Crystal	Case	Method	Remark	Result
one N atom replacing one O atom in amorphous In-Ga-Zn oxide (In:Ga:Zn atomic ratio 1:2:1)	oxygen position formerly bound to two gallium atoms at 1.95 and 1.98 Å, zinc at 2.03 Å and indium at 2.16 Å	DD-PBE0	a learned potential made the glass; not checked against measurements, and a related check on crystals missed; a single hole may be bound too weakly; one site in one model	donor ionization energy (1+/0) 0.93 eV; (0/1-) CTL below the CBM 1.97 eV; (1+/0) CTL above the VBM 2.95 eV; acceptor ionization energy (0/1-) 1.91 eV
adlayer of EtCp on Al-terminated RuAl(100)	A = 1.61 nm²	optB88-vdW//rev-vdW-DF2	not checked against measurements	average formation energy per adsorbed species at 0.6 per square nanometre, relative to CH4 and H2 in the gas phase 5.67 eV; average formation energy per adsorbed species at 1.2 per square nanometre, relative to CH4 and H2 in the gas phase 5.63 eV; average formation energy per adsorbed species at 1.9 per square nanometre, relative to CH4 and H2 in the gas phase 5.59 eV; average formation energy per adsorbed species at 2.5 per square nanometre, relative to CH4 and H2 in the gas phase 5.56 eV; average formation energy per adsorbed species at 3.1 per square nanometre, relative to CH4 and H2 in the gas phase 5.78 eV; average formation energy per adsorbed species at 4.3 per square nanometre, relative to CH4 and H2 in the gas phase 6.25 eV